## triclinic Gd2Ge2O7 (space group P1, no. 1)
r2SCAN results
bulk modulus B0: 121 GPa

## Na2AuZn (space group C2/m)
r2SCAN results
V/N: 22.5 Å3/atom

## 1:2 ordered perovskite Ba3MgNb2O9
r2SCAN results
shear modulus G: 88 GPa
tensile modulus: 218 GPa

## LiMgVO4 (space group Cmcm), (010) surface
LDA results
valence band maximum below the vacuum level: 8.01 eV

## Li12RhZn6 (space group R-3)
time-dependent r2SCAN results
main peak position of the TDDFT energy-loss function: 10.9 eV

## monoclinic Zn2Sn2SbP3 (space group C2, no. 5)
r2SCAN+rVV10 results
formation energy from the elements: -0.19 eV per atom

## orthorhombic Cd3Ti2O7 (space group Cmc21, no. 36)
HSE06 results
computed energy gap: 3.61 eV

## Bi2NiO6 (space group P42/mnm), temperature: 300
Boltzmann equation in the hybrid HSE06 results
remark: without scattering by spins
average lattice thermal conductivity at 300 K from the Boltzmann transport equation (HSE06): 12.68 W/(m K)
lattice contribution to the thermal conductivity at 300 K, minimized over direction (Boltzmann equation, HSE06 hybrid functional): 12.12 W/(m K)
lattice thermal conductivity anisotropy ratio κ_max/κ_min at 300 K (BTE, HSE06): 1.14

## A15 Ti3Hg(310) surface
r2SCAN results
surface energy per unit area: 1.99 J m⁻²

## BaSm2O4 (space group Pnma), (302) surface
r2SCAN results
surface energy per unit area: 1.03 J m⁻²

## tetragonal LaLu(PO4)2 (space group I-4m2, no. 119)
Boltzmann equation in r2SCAN results
ratio of coherence conductivity κc to total lattice thermal conductivity κL at 300 K (BTE with the r2SCAN functional): 4.53 %
ratio of maximum to minimum directional lattice thermal conductivity at 300 K from the Boltzmann transport equation with the r2SCAN functional: 1.19
300 K lattice thermal conductivity (LTC) in the lowest-κ direction from r2SCAN Boltzmann transport calculations: 4.89 W/(m K)
average phonon linewidth-to-frequency ratio at 300 K from the Boltzmann transport equation with r2SCAN: 1.57 %
Tr(κL)/3 at 300 K from DFT (r2SCAN) and the Boltzmann transport equation: 5.20 W/(m K)
r²SCAN κl,avg at T = 300 K and grain size d = 20 nm: 2.61 W/(m K)

## Dy2TeSe2 (space group Immm)
HSE06 results
remark: 4f moments left out
net magnetization: 0.00 μB per atom